Task: estimate the B2GP-PLYP-D3(BJ)//ωB97X-D3(BJ) result for the gas-phase dissociative electron attachment e⁻ + AlH2(SMe) → AlH(SMe) + H⁻ (remark: not checked against measurements).
Answer: reaction threshold energy from thermochemistry at 0 K 2.97 eV